Computed values

HSE06-D3(BJ)//r²SCAN+rVV10 with a CCSD(T) cluster correction predicts that the reaction O-AlMe(OH)* + H2O → O-Al(OH)2* + CH4 (co-reactant's ligand exchange; following O-H* + AlMe3 → O-AlMe2* + CH4 and then O-AlMe2* + H2O → O-AlMe(OH)* + CH4; the grafted Al is bonded to one O and one OH of the surface) on (101) surface of α-cristobalite SiO2 with 4.9 Q³ silanols per nm² (1.63 nm² cell) (remark: r2SCAN+rVV10 missed its lab check on barriers) has an activation energy from the adsorbed state of 1.54 eV, a TS energy relative to isolated reactants of 0.51 eV and a back-reaction barrier from the surface-bound products of 2.06 eV.